First-principles data

r2SCAN gives hafnium solute at the Σ9 (221)[1-10] coincidence-site-lattice symmetric tilt boundary in bcc molybdenum (solute coverage of one atom per 0.89 nm²) (remark: this method missed its lab check) an E_seg at the most favorable segregation site, relative to a substitutional site in bulk Mo (negative if bound) of -1.23 eV.